| Compound | Functional | Remark | Result |
|---|---|---|---|
| amorphous Al0.8Mg0.2O1.02N0.25 on GaN | r2SCAN with hybrid band edges | a learned potential made the glass | valence band offset (barrier for holes from the semiconductor into the insulator) 0.401 eV |
| Fm-3m Al(100) on P-43m Cu3NbS4(100) | r2SCAN+rVV10 | - | smallest cross-interface atomic separation 2.48 Å |